DFT results

| Compound | Symmetry | Theory | Mean electron mass [electron masses] |
|---|---|---|---|
| orthorhombic SiSbH | Cmc2₁, no. 36 | r²SCAN | 0.28 |
| rhombohedral KBiS₂ (potassium bismuth sulfide) | R3̄m, no. 166 | r²SCAN | 0.29 |
| InSiS | R-3m | r²SCAN | 0.24 |
| orthorhombic In₂Te₂S | Imm2, no. 44 | r²SCAN | 0.19 |
| orthorhombic TlOH (thallium(I) hydroxide) | Cmc2₁, no. 36 | r²SCAN | 0.43 |
| orthorhombic SnPtS | Pca2₁, no. 29 | r²SCAN | 0.25 |
| rhombohedral YTlSe₂ | R3m, no. 160 | r2SCAN+rVV10 | 0.60 |
| trigonal In₂PSBr | P3m1, no. 156 | r2SCAN+rVV10 | 0.18 |
| trigonal Pb₂SeBr₂ | P3̄m1, no. 164 | r2SCAN+rVV10 | 0.33 |
| Cd2SeCl2 | P-3m1 | r2SCAN+D4 | 0.36 |
| orthorhombic BeZn₂Te₃ | Imm2, no. 44 | r²SCAN | 0.32 |
| hexagonal BiBaLi | P6₃/mmc, no. 194 | r2SCAN+rVV10 | 0.38 |